When O2P2S6Sr3 in P-3, no. 147 is calculated with DFT-HSE06, the magnetization M is 0.00 Bohr magnetons per atom.
When O2PbSr in C2/c, no. 15 is calculated with r²SCAN0, the magnetization M is 0.00 Bohr magnetons per atom.
We ran r²SCAN+rVV10 on Cu2GeSe2Te in Cmc21, no. 36 and found that its magnetization M is 0.00 Bohr magnetons per atom.
When olivine dilithium tetrachlorozincate is calculated with DFT-r2SCAN, the magnetization M is 0.00 Bohr magnetons per atom.
We ran DFT-r2SCAN on In2MgO6Sn in R3, no. 146 and found that its magnetization M is 0.00 Bohr magnetons per atom.
We ran rev-vdW-DF2 on elpasolite caesium silver antimony chloride and found that its magnetization M is 0.00 Bohr magnetons per atom.
When cristobalite-type boron arsenate is calculated with DFT-r2SCAN, the magnetization M is 0.00 Bohr magnetons per atom.
We ran DFT-HSE06 on CdSSe4Zn4 in Imm2, no. 44 and found that its magnetization M is 0.00 Bohr magnetons per atom.
We ran DFT-r2SCAN on LiAlSi2O6 in C2/c and found that its magnetization M is 0.00 Bohr magnetons per atom.
We ran DFT-r2SCAN on ordered TiGe1.5Si0.5 in Pmma, no. 51 and found that its magnetization M is 0.00 Bohr magnetons per atom.
We ran DFT-r2SCAN on F6LaRb3 in P21/c, no. 14 and found that its magnetization M is 0.00 Bohr magnetons per atom.
We ran DFT-r2SCAN on C49 titanium digermanide and found that its magnetization M is 0.00 Bohr magnetons per atom.
We ran DFT-r2SCAN on CPbZr2 MAX phase and found that its magnetization M is 0.00 Bohr magnetons per atom.
We ran DFT-r2SCAN on GeS2 in I-42d and found that its magnetization M is 0.00 Bohr magnetons per atom.
When ScAu4In in C2/m is calculated with DFT-r2SCAN, the magnetization M is 0.00 Bohr magnetons per atom.
We ran DFT-r2SCAN on GaIrO4 in Cmmm, no. 65 and found that its magnetization M is 0.00 Bohr magnetons per atom.
We ran DFT-r2SCAN on Dy3Pt5Ga6 in Immm (remark: 4f moments left out) and found that its magnetization M is 0.00 Bohr magnetons per atom.
When ordered Ta0.5Nb0.5O2 in I41/a, no. 88 is calculated with DFT-HSE06, the magnetization M is 0.00 Bohr magnetons per atom.
We ran DFT-r2SCAN on Br5Ca4P in C2/m, no. 12 and found that its magnetization M is 0.00 Bohr magnetons per atom.
We ran DFT-r2SCAN on alpha-niobium(IV) oxide in I41/a, no. 88 and found that its magnetization M is 0.00 Bohr magnetons per atom.
We ran DFT-PBEsol on wurtzite GaN in P63mc and found that its magnetization M is 0.00 Bohr magnetons per atom.
When ordered Mg0.5Zn0.5S in Pna21, no. 33 is calculated with r²SCAN+rVV10, the magnetization M is 0.00 Bohr magnetons per atom.
When AsCuGa2S2 in I-4m2, no. 119 is calculated with DFT-HSE06, the magnetization M is 0.00 Bohr magnetons per atom.
When Co2Hf2Si3Zr in Cmcm, no. 63 is calculated with DFT-r2SCAN, the magnetization M is 0.18 Bohr magnetons per atom.